Computed values

Calculations on splitting of Al(CH3)3F* into co-products Al(CH3)2F* and CH3* on the (321) face of molybdenum with RPBE//rev-vdW-DF2 (remark: a bond is so stretched that an adsorbate may be little more than its pieces) yield a transition-state energy relative to the adsorbed reactant of 0.03 eV.
With optB88-vdW//rev-vdW-DF2, we obtain for the reaction (CH3)2NNH2* → N(CH3)2* + NH2* on Ru(0001) precovered with 3.1 Me-amd per nm² (1.59 nm² cell, Me-amd: N,N'-dimethylacetamidinate) (remark: the same calculation in rev-vdW-DF2 missed its lab check on clean surfaces' barriers; the barrier may be too high, as the path starts above the reactants' lowest state) a transition-state energy relative to the adsorbed reactant of 0.95 eV and an E_TS − E(gas-phase reactant) of 0.51 eV.